Computed values

Formula & Case & Method & Remark & NQCC C_Q for ¹⁷O [MHz] \\
\hline
amorphous InGaZnO4 (cooled at 3 K/ps) & O atom (bonded to 1 In and 3 Zn at 1.92 to 2.12 Å), defect-free, quenched sample 4 & LAK on r2SCAN geometries & such values missed their lab check; a learned potential made the glass & 3.06 \\